Simulation summary

Hf₀.₅Zr₀.₅O₂, polar orthorhombic phase (Pca21), (011) film at -3% biaxial strain, one quasi-random Hf16Zr16O64 cell
functional: r2SCAN+rVV10
mean polar displacement of the anions from their fluorite sites: 0.299 angstrom

Y/Ta co-substituted Pca2₁ HfO₂ (Y on 6.25% of cation sites, Ta on 6.25% of cation sites), (001) film at +2% biaxial strain, one quasi-random Hf28Y2Ta2O64 cell
functional: r2SCAN+rVV10
mean polar displacement of the anions from their fluorite sites: 0.260 angstrom